Ba2PtZn2 (C2/m, #12), Pd_Pt center, 1 in 6 by N12 => mean density of states in a window of roughly ±0.4 eV centred on EF 0.650 states/eV per atom
SrPtGa3 (I4mm, #107), Ag_Pt center, 1 in 5 by SG4 => mean density of states in a window of roughly ±0.4 eV centred on EF 0.420 states/eV per atom
Au5Ag7 (Pmm2, #25), neutral Au_i center, 36-atom cell by r²SCAN+SOC (remark: doubtful) => mean density of states in a window of roughly ±0.4 eV centred on EF 0.249 states/eV per atom
La2RuZn3 (R-3m), neutral Zn-on-La antisite, 24-atom cell by DFT-PBEsol => mean density of states in a window of roughly ±0.4 eV centred on EF 0.667 states/eV per atom
Ti3Sn (I4/mmm, #139), Mg_Ti center (site 1 of 2), 1 in 27 by DFT (r2SCAN) => mean density of states in a window of roughly ±0.4 eV centred on EF 1.030 states/eV per atom
BaPdCuGa2 (Cmme), Au substituting for Pd, 1 in 6 by v2-sregTM => mean density of states in a window of roughly ±0.4 eV centred on EF 0.543 states/eV per atom
Ba4SrGaAl5 (P-6m2, #187), In_Ga center, 1 in 4 by vdW-DF-cx => mean density of states in a window of roughly ±0.4 eV centred on EF 0.641 states/eV per atom
Ti3Te (P1, #1) by OFR2 => mean density of states in a window of roughly ±0.4 eV centred on EF 0.878 states/eV per atom
Zr3AlN2 (P63/mmc) by hybrid DFT (HSE06) => mean density of states in a window of roughly ±0.4 eV centred on EF 0.340 states/eV per atom
Pd5Sn (Cmmm, #65) by DFT-PBEsol => mean density of states in a window of roughly ±0.4 eV centred on EF 0.755 states/eV per atom
Fe7Pt (Im-3m, #229), neutral N_i center, 32-atom cell by DFT (r2SCAN) => mean density of states in a window of roughly ±0.4 eV centred on EF 0.510 states/eV per atom, spin polarisation in the vicinity of the Fermi level -37.84 %, total magnetic moment per cell 79.83 μ_B, largest local spin magnetic moment μ_spin 2.976 μ_B
Ba3Au2Zn2P4 (P-3m1, #164), Al_Zn center, 1 in 8 by r²SCAN+SOC => mean density of states in a window of roughly ±0.4 eV centred on EF 0.215 states/eV per atom
Co2PtCu5 (Cmmm, #65), neutral V_Cu center (next to 4 Co, 6 Cu and 2 Pt), 32-atom cell by DFT-PBEsol => mean density of states in a window of roughly ±0.4 eV centred on EF 0.943 states/eV per atom, spin polarisation in the vicinity of the Fermi level -65.19 %, largest local spin magnetic moment μ_spin 1.694 μ_B
Ta3Sn (Pm-3n, #223), Ge_Sn center, 1 in 8 by hybrid DFT (HSE06) => mean density of states in a window of roughly ±0.4 eV centred on EF 0.747 states/eV per atom
Zr2Ti3CrN6 (P-1, #2), Pb_Zr center, 1 in 4 by GAM => mean density of states in a window of roughly ±0.4 eV centred on EF 0.442 states/eV per atom, spin polarisation in the vicinity of the Fermi level 2.04 %, total magnetic moment per cell 4.255 μ_B, largest local spin magnetic moment μ_spin 2.704 μ_B
VIrCo (P63/mmc), Pt substituting for Co, 1 in 12 by DFT-PBEsol => mean density of states in a window of roughly ±0.4 eV centred on EF 0.766 states/eV per atom
Y4RhAl (F-43m, #216) by DFT (r2SCAN) => mean density of states in a window of roughly ±0.4 eV centred on EF 0.775 states/eV per atom
Y2Ni4CuAs3 (P-4m2, #115) by DFT (r2SCAN) => mean density of states in a window of roughly ±0.4 eV centred on EF 0.539 states/eV per atom
Mo3ReS4Se4 (Imm2, #44), W_Mo center (next to 4 S and 2 Se), 1 in 6 by hybrid DFT (HSE06) (remark: doubtful: the average over energy may be far from the value at the Fermi level itself, and can even change the other way) => mean density of states in a window of roughly ±0.4 eV centred on EF 0.178 states/eV per atom
NbCo4Al (F-43m), Ge substituting for Al, 1 in 4 by DFT (r2SCAN) => mean density of states in a window of roughly ±0.4 eV centred on EF 0.955 states/eV per atom, spin polarisation in the vicinity of the Fermi level -54.82 %, total magnetic moment per cell 23.01 μ_B, largest local spin magnetic moment μ_spin 1.665 μ_B
Ta2Nb2TiC5 (R3m), Zr substituting for Nb (site 2 of 2), 1 in 8 by SG4 => mean density of states in a window of roughly ±0.4 eV centred on EF 0.324 states/eV per atom
Rh2CuGe (Fm-3m, #225) by OFR2 => mean density of states in a window of roughly ±0.4 eV centred on EF 0.445 states/eV per atom
HfV2P (Cmcm, #63), neutral v_V center, 24-atom cell by r²SCAN+SOC => mean density of states in a window of roughly ±0.4 eV centred on EF 0.679 states/eV per atom
Sr2PtLi (Cm, #8) by SCAN => mean density of states in a window of roughly ±0.4 eV centred on EF 0.558 states/eV per atom